Calculated properties

1. Pd1 Ru1 Ti6 [Pm3̄, No. 200]: DFT (PBEsol) atomic volume 15.4 Å³/atom
2. MgCd2Zn4Te7 [R3m]: hybrid DFT (HSE06) atomic volume 31.4 Å³/atom
3. Fe3 Zn1 [Fm3̄m, No. 225]: SevenNet-l3i5 (machine-learned potential) wavenumber of the lowest-lying optical phonon at the Brillouin zone centre (negative if imaginary) 92.99 cm⁻¹
4. Ag3 Al6 Au5 [Amm2, No. 38]: DFT (PBEsol) atomic volume 16.2 Å³/atom